Simulation summary

compound & case & theory & remark & Nb segregation energy relative to the central layer of the film, negative for favorable segregation [eV per Nb] \\
\hline
free-standing (001) slab of monoclinic (P21/c) HfO2 with 6 cation layers & 2 × 1 lateral supercell, no passivation, Nb_Hf ×1 and N_O ×1 per 53 Å² cell, dopants in the outermost cation plane & one-shot HSE06 on r²SCAN+rVV10 orbitals and geometries & the same calculation in r2SCAN+rVV10 missed its lab check & -0.861 \\
t-ZrO2 (101) slab in vacuum (P42/nmc, 6 cation layers) & subsurface co-doped with 1 Nb for Zr and 1 N for O per 45 Å² cell (second cation layer), clean, cell for indices 3.6 × 3.6 × 5.2 Å & PBEsol on r²SCAN+rVV10 geometries & the same calculation in r2SCAN+rVV10 missed its lab check & -0.155 \\